Calculated properties

COS on an otherwise clean W(110) surface, molecular adsorbate, areal density 0.88 nm⁻² / r²SCAN+rVV10 (remark: at best metastable, as a reacted form is lower in r2SCAN+rVV10) / shortest S_ads–W_surf bond distance: 2.44 angstrom / shortest O_ads–W_surf bond distance: 2.10 angstrom / shortest C_ads–W_surf bond distance: 2.10 angstrom / largest-magnitude change in S-C bond length on adsorption (signed): 0.276 angstrom / largest-magnitude change in C-O bond length on adsorption (signed): 0.214 angstrom
PhSH adsorbed on bare monoclinic WO3(001), coverage 0.92 per nm², intact / r²SCAN+rVV10 / shortest S_ads–W_surf bond distance: 2.84 angstrom / largest-magnitude change in S-C bond length on adsorption (signed): 0.011 angstrom